DFT results

single W adatom on the Cu(111) surface alloy with 25 at.% Co in the outermost layer by PBEsol (remark: the same calculation in r2SCAN+rVV10 missed its lab check on metal adatoms; the adatom is metastable, as it's lower once it enters or rearranges the surface; the added element's arrangement is assumed) → adatom adsorption energy E$_{ads}$ (gas-phase atom as zero, negative if bound) -5.401 eV
a single Au adatom on Ru(0001) under 1.5% of biaxial compression by RPBE (remark: the same calculation in r2SCAN+rVV10 missed its lab check on metal adatoms) → adatom adsorption energy E$_{ads}$ (gas-phase atom as zero, negative if bound) -2.712 eV